mBEEF predicts that a S_Se⁰ center (next to 3 Cd and 1 Pb) in Cd₃Pb₃S₄Se₂ [Cm, monoclinic] (36-atom simulation cell, with respect to the elemental phases) (remark: doubtful: it includes the strain energy of another functional's geometry) has a formation energy of -0.18 eV. r2SCAN predicts that an In_P⁰ center (site 2 of 3) in AsIn₂P [Pm, monoclinic] (24-atom simulation cell, with respect to the elemental phases) (remark: doubtful) has a formation energy of 2.27 eV. PBEsol gives a Cᵢ⁰ center in CHfSZr [P6̄m2, hexagonal] (32-atom simulation cell, with respect to the elemental phases) a formation energy of 3.27 eV. LDA predicts that a Va_Ge⁰ center in Al₆CoGe₂ [P31m, trigonal] (27-atom simulation cell, with respect to the elemental phases) (remark: doubtful: it includes the strain energy of another functional's geometry) has a formation energy of 1.53 eV. SOGGA predicts that a neutral B interstitial in PdAu3Cu2In3 [P-62m] (27-atom cell, from the pure elements) (remark: doubtful: it includes the strain energy of another functional's geometry) has a formation energy of 1.30 eV. PBEsol+D3(BJ) gives a Cdᵢ⁰ center in Cd₂SeTe₅Zn₄ [P3m1, trigonal] (36-atom simulation cell, with respect to the elemental phases) (remark: doubtful: it includes the strain energy of another functional's geometry) a formation energy of 1.99 eV. LDA gives a Te_Hg⁰ center (4-fold site) in Br₃Hg₂Te [P2₁/c, monoclinic] (24-atom simulation cell, with respect to the elemental phases) (remark: doubtful: it includes the strain energy of another functional's geometry) a formation energy of 1.10 eV. PET-OMAD-S (machine-learned potential) predicts that a Va_S⁰ center in Hf₄N₂SZn [P6̄m2, hexagonal] (32-atom simulation cell, with respect to the elemental phases) has a formation energy of 3.48 eV. HSE06 gives a neutral Pd-on-Mg antisite in MgPt6Pd [Fm-3m] (32-atom cell, from the pure elements) (remark: doubtful: it includes the strain energy of another functional's geometry) a formation energy of 2.86 eV. LDA gives a neutral Cd vacancy (next to 4 Te) in Cd5S2Te3 [Imm2] (30-atom cell, from the pure elements) (remark: doubtful: it includes the strain energy of another functional's geometry) a formation energy of 2.75 eV. r2SCAN gives a Bᵢ⁰ center in Ba₄Nb₃O₁₂Sc [Im3̄m, cubic] (40-atom simulation cell, with respect to the elemental phases) a formation energy of 4.21 eV. PBEsol predicts that a Va_Au⁰ center (next to 10 Au) in Au₁₁BaZn [P1̄, triclinic] (26-atom simulation cell, with respect to the elemental phases) has a formation energy of 0.70 eV. HSE06 gives a Va_Al⁰ center in AlF₅KRb [Pmmm, orthorhombic] (32-atom simulation cell, with respect to the elemental phases) (remark: doubtful: it includes the strain energy of another functional's geometry) a formation energy of 18.24 eV. PBEsol predicts that a neutral Cl vacancy in tetragonal YOCl [P4/nmm] (24-atom cell, from the pure elements) has a formation energy of 4.10 eV. SCAN+rVV10 gives a Pd_Pt⁰ center (4-fold site) in Ca₂PdPt₃Si₄ [C222, orthorhombic] (30-atom simulation cell, with respect to the elemental phases) (remark: doubtful: it includes the strain energy of another functional's geometry) a formation energy of 0.64 eV. MACE-MPA-0 (machine-learned potential) gives a Va_Nb⁰ center (next to 6 Se) in MoNbSSe₃ [Pmm2, orthorhombic] (24-atom simulation cell, with respect to the elemental phases) (remark: doubtful: it includes the strain energy of another functional's geometry) a formation energy of 4.26 eV. r2SCAN-L gives a Va_Ir⁰ center (site 1 of 2) in Ir₃Mg₂Zn₃ [Amm2, orthorhombic] (24-atom simulation cell, with respect to the elemental phases) (remark: doubtful: it includes the strain energy of another functional's geometry) a formation energy of 0.93 eV. HSE06 predicts that an Oᵢ⁰ center in C₃Ta₄V₂ [P3m1, trigonal] (36-atom simulation cell, with respect to the elemental phases) (remark: doubtful: it includes the strain energy of another functional's geometry) has a formation energy of -1.99 eV. r2SCAN+rVV10 gives a Wᵢ⁰ center in C₃W₄ [R3̄m, rhombohedral] (carbon-rich, 28 atoms/cell) (remark: doubtful: it includes the strain energy of another functional's geometry) a formation energy of 9.72 eV. PET-MAD-S 1.6 (machine-learned potential) gives a Va_Pd⁰ center in AuPdTi₆ [Pm3̄, cubic] (32-atom simulation cell, with respect to the elemental phases) a formation energy of 3.98 eV. r2SCAN predicts that a neutral Cs vacancy (6-fold site) in Cs3NaMo2O8 [P-3m1] (28-atom cell, from the pure elements) has a formation energy of 6.19 eV. r2SCAN predicts that a neutral Te vacancy (site 1 of 2) in Zn4SeTe3 [Pmm2] (32-atom cell, from the pure elements) has a formation energy of 3.35 eV. PBEsol gives a Va_Zr⁰ center in CuRh₂Zr [Fm3̄m, cubic] (32-atom simulation cell, with respect to the elemental phases) a formation energy of 4.35 eV. PBEsol predicts that a Va_Ga⁰ center (site 2 of 2) in Ga₆InP₇ [R3, rhombohedral] (28-atom simulation cell, with respect to the elemental phases) (remark: doubtful) has a formation energy of 4.36 eV.